At the r2SCAN meta-GGA level, TiFeRhGe (F-43m) (on the lattice of MnFeRhGe) shows an electronic DOS in a window of about ±0.2 eV centered on the Fermi energy of 0.418 states/eV per atom, a Fermi velocity averaged over the Fermi surface of 2.945 10⁵ m/s, a spin polarisation near the Fermi level of 91.26 %, a VRH shear modulus G of 64.37 GPa, a Hill-averaged Young's modulus of 178.0 GPa and an elastic constant C<sub>11</sub> of 287.8 GPa.
At the DFT (PBEsol) level, L11 PtCu (-1.5% uniaxial strain along [11-20], other dimensions held) shows an electronic DOS in a window of about ±0.2 eV centered on the Fermi energy of 0.417 states/eV per atom, a Fermi velocity averaged over the Fermi surface of 7.580 10⁵ m/s, an energy relative to the unstrained structure of 3.932 meV per atom and a uniaxial normal stress (compression negative) of -6.263 GPa.
At the DFT (PBEsol) level, Cu<sub>6</sub>GaSb (Pmm2) shows an electronic DOS in a window of about ±0.2 eV centered on the Fermi energy of 0.269 states/eV per atom, a VRH shear modulus G of 47.10 GPa, a Hill-averaged Young's modulus of 126.5 GPa, an isotropic Poisson ratio (VRH) of 0.343, a polycrystalline P-wave velocity of 4.659 km s⁻¹ and a S-wave velocity of the polycrystalline material of 2.280 km s⁻¹.
According to r2SCAN meta-GGA, Sr<sub>2</sub>Au<sub>4</sub>AgSn<sub>3</sub> (P-4m2) has an electronic DOS in a window of about ±0.2 eV centered on the Fermi energy of 0.339 states/eV per atom.
According to PBEsol+SOC, CoNi2Al (P4/mmm) (on the lattice of CoNi2Ga) has an electronic DOS in a window of about ±0.2 eV centered on the Fermi energy of 1.065 states/eV per atom, a largest atomic spin magnetic moment of 1.135 Bohr magnetons and a maximum magnitude of the site-projected orbital moment of 0.085 Bohr magnetons.
At the DFT (PBEsol) level, GdMnRuPb2 (I-4m2) shows an electronic DOS in a window of about ±0.2 eV centered on the Fermi energy of 0.844 states/eV per atom, a spin polarisation near the Fermi level of -30.68 % and a largest atomic spin magnetic moment of 6.841 Bohr magnetons.
At the DFT (PBEsol) level, Nb<sub>3</sub>Au (Pm-3n) (-3.6% biaxial strain in the (001) plane, other dimensions held) shows an electronic DOS in a window of about ±0.2 eV centered on the Fermi energy of 1.308 states/eV per atom, an energy relative to the unstrained structure of 76.15 meV per atom and an avg. in-plane stress (+ = tension) of -21.53 GPa.
According to DFT (PBEsol), VTaFe<sub>4</sub> (F-43m) (remark: doubtful) has an electronic DOS in a window of about ±0.2 eV centered on the Fermi energy of 1.432 states/eV per atom, a spin polarisation near the Fermi level of 0.94 %, a VRH shear modulus G of 118.8 GPa, a Hill-averaged Young's modulus of 299.1 GPa, an elastic constant C<sub>11</sub> of 335.7 GPa and an elastic constant C<sub>12</sub> of 143.1 GPa.